compound  space group  method  result
SrYBr5  P21/m  r²SCAN+rVV10  ΔH$_{f}$ -2.21 eV per atom
Pt$_{4}$SrGe$_{12}$  No. 204  r2SCAN  imaginary part of the interband dielectric function at 3 eV 18; imaginary part of the interband dielectric function at 5 eV 8.1
Sn$_{2}$MnPbCl$_{8}$  No. 2  r²SCAN+U+rVV10  distance to the convex hull 62 meV atom⁻¹; volumetric mass density 3.88 g/cm3; formation energy per atom including spin-orbit coupling -1.234 eV per atom
VMnKCl$_{6}$  No. 149  r²SCAN+U+rVV10 shifted to the HSE06 gap  real part of the refractive index at 589 nm with the electric field perpendicular to c 1.82; refractive index n$_{c}$ at 589 nm 1.75